Task: estimate the PBEsol result for a (110)-oriented surface of Fe-Pt-Ni compound Fe3Pt2Ni (space group P4/mmm, No. 123) (film 5.6 angstroms in thickness).
Answer: total magnetic moment per atom 1.78 μB/atom

Task: estimate the HISS result for a (11-20)-oriented surface of ZrTi2VN4 (zirconium titanium vanadium nitride) (space group R-3m, No. 166) (film 4.5 angstroms in thickness).
Answer: calculated VBM–CBM gap 0.00 eV